compound & system & theory & remark & result \\
\hline
amorphous Si$_{3}$N$_{4}$ substrate covered with NH$_{2}$ at 4.3 per nm² and NH at 4.3 per nm² & etch step (*N)2(*NH)Si(NH2) + HF(g) + HF(g) → (*N)(*NH)SiF(NH2) + *NH + HF(g) (HF breaking the Si-N back bond (to *N), with a second HF as the proton's relay), at the Si atom initially coordinated to four N atoms at 1.71, 1.71, 1.81 and 1.85 Å, breaking the 1.81 Å bond, 1.16 nm² supercell & r²SCAN+rVV10 & one patch of a glass that a learned potential made; one site of one small amorphous model; the surface is metastable, as it has a lower form & zero-point correction to the barrier measured from the separated reactants 0.24 eV \\
porous OSG (SiCOH) network of composition Si$_{27}$C$_{18}$O$_{45}$H$_{54}$ with three Si atoms for every two methyl groups & reaction Si-O + HF → Si-F + H-O of one molecule with one Si-O bond, attack at the Si of one SiO3C1 unit, 1.62 Å bond taken as typical, leaving O shared by 2 Si with a bridging angle of 139° & r²SCAN+rVV10 & the glass is a bond-switching model; the highest of 2 saddles; rough, as the saddle's unstable mode wasn't resolved & ZPE of the transition state minus that of the free gas and the empty glass 0.04 eV \\